DFT (r2SCAN) run on Yb₃Mg₃Al₂Sn (P6̄2m, hexagonal) finished: magnetic moment per atom = 0.00 μ_B/atom